First-principles data

According to DFT-PBEsol, GaSc2N3 (Cmc21, No. 36) has a density of 4.473 g/cc, an average nearest-neighbour interatomic distance of 2.003 Å, a lattice constant a of 10.73 Å, a cell parameter along the b axis of 6.193 Å, a lattice constant c of 4.505 Å and an average distance d_avg from Ga to the 4 nearest atoms of 2.002 Å.